Calculated properties

Formula; Theory; Remark; Result
amorphous C22O10Si68 (ρ = 2.239 g/cm³); r2SCAN+rVV10; a learned potential made the glass; average coordination number 3.647
amorphous Sb25Se44S31; r2SCAN+rVV10; -; "average coordination number 2.305; per-atom formation energy -0.083 eV/atom"
amorphous As16S53Sb16Se15; r2SCAN+rVV10; -; "average coordination number 2.345; per-atom formation energy -0.085 eV/atom"
amorphous In7Sb21Se72; r2SCAN+rVV10; -; average coordination number 2.530
amorphous Sb14Ge12Se59.2S14.8; a learned potential; -; average coordination number 2.399
amorphous Sb38Se62; r2SCAN+rVV10; -; average coordination number 2.475
amorphous S34Sb19Se47; r2SCAN+rVV10; -; "average coordination number 2.195; per-atom formation energy -0.034 eV/atom"